Simulation summary

LuTaS4 (P2/c) was studied in rSCAN, where its electron effective mass equals 1.21 m_e.